With RPBE//rev-vdW-DF2, we obtain for the reaction Mo((CH3)3CN)2(N(CH3)2)2* → Mo((CH3)3CN)2(CH3NCH2)(N(CH3)2)* + H* on Mo(110) precovered with 1.7 N(CH3)2 per nm² (slab area 1.75 × 10⁻¹⁴ cm² per cell) an energy of the transition state relative to the gas-phase reactant of 1.35 eV and an energy of the transition state less that on the clean surface, both relative to the gas of 1.30 eV. With RPBE//rev-vdW-DF2, we obtain for the reaction cyclo[C(CH2CH3)CH2CH2CH2CH2CH]* → cyclo[C(CH2CH3)CH2CH2CH2CHCH]* + H* on Ru(10-11) an energy of the transition state relative to the gas-phase reactant of 0.50 eV. Calculations on the reaction N2H4* → 2 NH2* on Rh(111) precovered with 1.3 acac per nm² (1.57 nm² cell, acac: acetylacetonate) with rev-vdW-DF2 (remark: this method missed its lab check on clean surfaces' barriers; any barrier to entering the layer is left out) yield an energy of the transition state relative to the gas-phase reactant of -1.29 eV.